## perovskite LaRhO<sub>3</sub>, C replacing O (C<sub>O</sub>), Wyckoff 4c, x = 0.48, y = 0.25, z = 0.6, in the chemical potential limit that most favors the defect
r2SCAN with HSE06 band edges results
remark: further charges may be stable
formation energy for E<sub>F</sub> in the middle of the band gap: 5.53 eV